AuClRb₂ [#123] by HSE06 → theoretical smallest valence-to-conduction band gap at the same k-point 2.973 eV